DFT results

Ag2CdGeS4 (I-42m), (103) surface, ending in S over Ge, from the bulk band edges by r²SCAN → electron affinity χ 4.90 eV
BiCu3S3 (P212121), Bi on S's site, site 4a at 0.12 0.55 0.75, in the growth that favours it most by r2SCAN with HSE06 band edges → energy of formation for net charge +1 with the electron chemical potential at the VBM 1.69 eV, energy of formation for net charge 0 with the electron chemical potential at the VBM 1.60 eV, energy of formation for net charge -1 with the electron chemical potential at the VBM 2.47 eV
SrYAuSe3 (Pnma), Se vacancy, site 4c at 0.24 0.25 0.34, in the growth that favours it most by r2SCAN+rVV10 with HSE06 band edges (remark: further charges may be stable) → energy of formation for net charge +2 with the electron chemical potential at the VBM 1.75 eV, energy of formation for net charge 0 with the electron chemical potential at the VBM 1.32 eV, energy of formation for net charge -1 with the electron chemical potential at the VBM 3.05 eV, energy of formation for net charge -2 with the electron chemical potential at the VBM 4.67 eV
(100) ordered Fe3Ga0.5Al0.5 surface (P4/mmm), terminated by 4 Fe, with Fe2GaAl beneath and, on the other side, Fe2GaAl-terminated, with 4 Fe beneath by r²SCAN → surface energy γ̄ (mean of top and bottom surfaces) 2.28 J/m^2, half the trace of the mean surface stress tensor (tensile positive) 2.1 N/m
K2TiF6 (P-3m1), (0001) surface, ending in K over 3 F, from the bulk band edges by HSE06 → ionization potential (IP) 9.61 eV
intermetallic Mg4Al (Immm) by r²SCAN → mean atomic volume 21.1 Å³ per atom
GeO2, Ar migration by the interstitial mechanism, rutile, charge 0 by CCSD(T) embedded in RPA+ (remark: this method missed its lab check) → migration barrier along [0 0 1] 0.16 eV
barium calcium manganese telluride BaCaMnTe3 (Cmcm), (001) surface, terminated by half a plane of Ca, with Te beneath by r2SCAN+rVV10 → outward shift δz of outer Ca atoms with respect to mid-slab -0.19 Å